First-principles data

B2Al5As4Bi3 [R3m, No. 160] by r²SCAN => volume 23.8 Å³/atom